harmonic transition-state theory on rev-vdW-DF2 predicts that the reaction Ru(PhEt)(chd)* → Ru(chd)* + PhEt* on Ru(0001) precovered with 1.3 PhEt per nm² (1.59 nm² cell, PhEt: ethylbenzene, chd: 1,3-cyclohexadiene) (remark: this method missed its lab check on clean surfaces' barriers; the saddle is mainly another motion than the bond's breaking; may be too fast, as any rise to the separated fragments isn't counted) has a log10 k_f(200 °C) in s⁻¹ of 2.6, a log10 k_f(300 °C) in s⁻¹ of 4.5 and a log10 k_f(400 °C) in s⁻¹ of 5.8.
harmonic transition-state theory on r2SCAN+rVV10//rev-vdW-DF2 gives the step H2* + F* → HF* + H* on the (211) facet of Ir (remark: the same calculation in rev-vdW-DF2 missed its lab check on barriers; the program warned about an electronic state; the path may rise further; only an estimate, as no saddle converged) a log10 of the site-normalized forward rate constant in s⁻¹ at unit coverages, 200 °C of 9.5, a log10 of the site-normalized forward rate constant in s⁻¹ at unit coverages, 300 °C of 9.7, a log10 of the site-normalized forward rate constant in s⁻¹ at unit coverages, 400 °C of 9.9 and a log10 of the site-normalized backward rate constant in s⁻¹ at unit coverages, 300 °C of 5.7.
harmonic transition-state theory on r2SCAN+rVV10//rev-vdW-DF2 predicts that the reaction Mo(HN(CH3)2)(N(CH3)2)N* → Mo(N(CH3)2)N* + HN(CH3)2* on Mo/N-terminated β-Mo2N(001) (remark: the same calculation in rev-vdW-DF2 missed its lab check on barriers) has a log10 k_f(200 °C) in s⁻¹ of 2.9, a log10 k_f(300 °C) in s⁻¹ of 4.8, a log10 k_f(400 °C) in s⁻¹ of 6.1 and a log10 of the site-normalized backward rate constant in s⁻¹ at unit coverages, 300 °C of 3.6.
harmonic transition-state theory on r2SCAN+rVV10//rev-vdW-DF2 predicts that *MoOF4 + *H → *MoOF3 + *HF on Mo(110) (remark: the same calculation in rev-vdW-DF2 missed its lab check on barriers; the saddle is only one stage's, and another may be higher; DFT didn't follow the whole path) has a log10 of the site-normalized forward rate constant in s⁻¹ at unit coverages, 200 °C of -3.4, a log10 of the site-normalized forward rate constant in s⁻¹ at unit coverages, 300 °C of -0.5, a log10 of the site-normalized forward rate constant in s⁻¹ at unit coverages, 400 °C of 1.5 and a log10 of the site-normalized backward rate constant in s⁻¹ at unit coverages, 300 °C of 9.5.
harmonic transition-state theory on rev-vdW-DF2 predicts that the reaction Rh(EtCp)(chd)* + O* → Rh(cyclo[CH2CHCHCHCHCH])(EtCp)* + OH* on Rh(111) (chd: 1,3-cyclohexadiene) (remark: this method missed its lab check on barriers) has a log10 of the site-normalized forward rate constant in s⁻¹ at unit coverages, 200 °C of 2.1, a log10 of the site-normalized forward rate constant in s⁻¹ at unit coverages, 300 °C of 4.0, a log10 of the site-normalized forward rate constant in s⁻¹ at unit coverages, 400 °C of 5.3 and a log10 of the site-normalized backward rate constant in s⁻¹ at unit coverages, 300 °C of -13.3.
harmonic transition-state theory on optB88-vdW//rev-vdW-DF2 gives the reaction CH3NH* → CH3* + NH* on Cu(111) (remark: the same calculation in rev-vdW-DF2 missed its lab check on barriers) a log10 k_f(200 °C) in s⁻¹ of -4.1, a log10 k_f(300 °C) in s⁻¹ of -1.1, a log10 k_f(400 °C) in s⁻¹ of 1.0 and a log10 of the site-normalized backward rate constant in s⁻¹ at unit coverages, 300 °C of 2.7.